Within RPBE on r²SCAN geometries, Sn migration by the vacancy mechanism in IrAl (space group Pm-3m) (on Al's site, paired with a vacancy of Al) (remark: not checked against measurements) is found to have a vacancy–solute binding energy, positive for attraction of 0.41 eV. a free-standing brookite TiO2(210) slab with 4 cation layers (hkl in the 9.2 × 5.4 × 5.1 Å cell setting, 7 H2O/73 Å² adsorbed on each face) was studied in r²SCAN+rVV10 (remark: not checked against measurements; some molecules are loosely bound and turn easily; sensitive to the arrangement of H), where its absolute difference in E_vac between the top and bottom surfaces equals 0.02 eV and its change in ionization potential relative to the bare film (from the bulk VBM, averaged over both surfaces) equals -0.77 eV. V_O defect in amorphous In-Ga-Zn oxide, In/Ga/Zn = 3/1/1 (S6 (168-atom structural model)) was studied in HSE06 (relaxed in HSE06) + transition-state theory with r²SCAN prefactors (remark: a learned potential made the glass; not checked against measurements), where its log₁₀(D / cm² s⁻¹) at 100 °C for EF = E_CBM, including trapping at q = 0 equals -22.7 and its log₁₀(D / cm² s⁻¹) at 200 °C for EF = E_CBM, including trapping at q = 0 equals -17.8. The band of the O-H stretch of weakly hydrogen-bonded OH bonded to Si (the lower in wavenumber of 2 such; one mode per cell) at the reacting site before the step O-H* + Ir(EtCp)(cod) → O-Ir(cod)* + EtCpH (cod = 1,5-cyclooctadiene) on SiO2(101) (α-cristobalite, 4.9 single silanols/nm²) (simulation cell of 1.6 nm²) was studied in r²SCAN+rVV10 (remark: not checked against measurements), where its IIR per cell (E ⊥ surface) equals 18 km/mol. the reaction Ti(CH3NCH2)(N(CH3)2)* → Ti(N(CH3)2)* + CH3NCH2* on Al-terminated Al3Ti(110) precovered with 8.6 C per nm² (1.4 nm² cell) was studied in r²SCAN+rVV10//rev-vdW-DF2 (remark: the same calculation in rev-vdW-DF2 missed its lab check on clean surfaces' barriers; the layer has a lower arrangement that the search missed; the barrier may be too high, as the path starts above the reactants' lowest state; the surface itself rearranges; may include a further rebuilding of the surface), where its ΔΔE_TS (covered − clean, each vs. gas phase) equals -1.50 eV. Within hybrid DFT (HSE06), magnesium on the gallium site in cubic ordered Ga0.75Al0.25P (space group P-43m) (ordered structure, atoms exchanged with the bulk elements) (remark: not checked against measurements) is found to have a formation energy ΔEf with the Fermi level at the center of the bandgap of 0.25 eV, a lowest-formation-energy charge state at midgap of -1 e and a defect formation energy at the valence band maximum (q = -1) of 1.39 eV. the formation of COOH* and H* from HCOOH* on the Ir(111) slab with EtCp preadsorbed at a surface density of 1.9 nm⁻² (A = 1.61 nm²) was studied in RPBE//rev-vdW-DF2 (remark: any barrier to entering the layer is left out), where its ETS relative to the gas-phase reactant equals 0.98 eV. Within DFT (r2SCAN), an O atom (bonded to 3 In and 1 Zn; 2.70 Å from the defect) at an O vacancy holding one H (charge +1; as H on metal; the missing O was bonded to 5 Zn; nearest metals Zn at 1.9 Å, Zn at 2.0 Å, Zn at 2.1 Å, Zn at 2.4 Å and Zn at 2.5 Å) in amorphous indium zinc oxide with an atomic In:Zn ratio of 1:2 (remark: such values missed their lab check; a learned potential made the glass) is found to have a C_Q(¹⁷O) of 2.23 MHz and a η (EFG) of 0.65. Within DFT (r2SCAN), scandium on the silicon site complexed with a native carbon interstitial in 4H-carborundum (Si_k site, net magnetic moment 0 μB when the charge is +1 and 1 μB when it is 0) (remark: this method missed its lab check) is found to have a (+/0) charge transition level above the VBM of 1.22 eV and a (+/0) charge transition level below the CBM of 1.39 eV. Within r²SCAN with HSE06 band edges, Co on Hf's site in HfO2 (space group P42/nmc) (remark: this method missed its lab check on levels) is found to have a ZPL (e⁻ capture at q = -1) of 4.02 eV, a relaxation energy E_rel (electron capture, initial charge -1) of 1.11 eV, a mean phonon energy ħω for electron capture at q = -1 of 58 meV, a Huang–Rhys factor S (lower bound, electron capture, q = -1) of 19.2, a classical electron capture barrier ΔEb (initial charge -1) of 1.89 eV and a luminescence band width at room temperature for capture of an electron by the defect with charge -1 of 0.67 eV. Substitutional boron complexed with substitutional silicon in cubic carbon (space group Fd-3m) (charge +1, atom: C with 1 B at 1.53 Å and 3 C at 1.53 to 1.61 Å, 1.5 Å from the defect) was studied in PBEsol ΔSCF on r²SCAN geometries (remark: such values missed their lab check; one k-point can split like atoms by about 0.3 eV; less sure, as charge may have moved towards the hole), where its ΔBE(C 1s) vs. defect-free bulk equals 0.39 eV. Within r²SCAN on r²SCAN+rVV10 geometries, an I atom (in HISi; bonded to Si) of reacted SiH2I2 (split into H3IO2Si (with H2O2 from the slab, with no bond to the surface), H (on Ge) and I (on Ge)) on OH- and H-passivated Ge(100)-2×1 (one of each per dimer, OH lining one side of the row and H the other) (adsorbed at a surface density of 0.78 × 10¹⁴ per cm²) (remark: other products may be lower) is found to have a ground-state partial charge on I from Bader analysis of -0.62 e, a Bader charge on core-ionised I, counting the hole's positive charge of 0.12 e and a Bader electrons gained by the adsorbate upon core-hole creation (overestimates the charge transfer) of 0.19.